Within HSE, MgAl2Se4 (space group P-42m, No. 111) is found to have a computed band gap of 3.13 eV.
Within HSE, NaTlPuCl6 (space group P-31c) is found to have a computed band gap of 1.85 eV.
Within HSE, Ta3Te2S4 (space group P3m1, No. 156) is found to have a computed band gap of 0.00 eV.
Cs3La2NpSe6 (space group C2/m, No. 12) was studied in HSE, where its computed band gap equals 2.09 eV.
Within HSE, Tl3Tm3PaS8 (space group R-3m, No. 166) (remark: 4f levels left out) is found to have a computed band gap of 1.75 eV.
Within r2SCAN+rVV10, HoO(NO3) (space group Pcca, No. 54) (remark: 4f levels left out) is found to have a computed band gap of 3.25 eV.
Within HSE, FeO (space group C2/m, No. 12) is found to have a computed band gap of 2.22 eV.
Within GW (G0W0@HSE06), ZnIn2SnAs4 (space group I-42m, No. 121) is found to have a computed band gap of 0.66 eV.
Rb2KNpCl6 (space group P21/c) was studied in HSE, where its computed band gap equals 3.82 eV.
Within r²SCAN, Bi25O38 (space group P1, No. 1) is found to have a computed band gap of 0.80 eV.
SrICl (space group P21/m, No. 11) was studied in HSE, where its computed band gap equals 5.36 eV.
Within HSE, BaZnS2 (space group Pnma, No. 62) is found to have a computed band gap of 2.79 eV.
Within HSE, FeTa2F12 (space group P-1, No. 2) is found to have a computed band gap of 3.77 eV.
NaPbBrF2 (space group P4mm, No. 99) was studied in HSE, where its computed band gap equals 4.37 eV.
Within r2SCAN+rVV10, Cs4PbSn3Cl12 (space group Im-3m) is found to have a computed band gap of 1.13 eV.
CrNi6Pt2 (space group C2/m, No. 12) was studied in r²SCAN, where its computed band gap equals 0.00 eV.
C7H4CuNS2 (space group I-4) was studied in HSE, where its computed band gap equals 3.26 eV.
Within r²SCAN, SrEu2UO6 (space group P21/c, No. 14) is found to have a computed band gap of 0.00 eV.
Cr4MnGa (space group C2/m, No. 12) was studied in HSE, where its computed band gap equals 0.00 eV.
ordered AuGaSe1.5S0.5 (space group C2, No. 5) was studied in r²SCAN, where its computed band gap equals 1.75 eV.
Within HSE, Tl2PbUBr8 (space group P-1, No. 2) is found to have a computed band gap of 2.66 eV.
ordered LiTa0.5Nb0.5Se2 (space group P-6m2, No. 187) was studied in HSE, where its computed band gap equals 0.98 eV.
Within HSE, Na2UTiS4 (space group P2/m, No. 10) is found to have a computed band gap of 1.11 eV.
Ti2I5Br (space group Amm2) was studied in HSE, where its computed band gap equals 2.07 eV.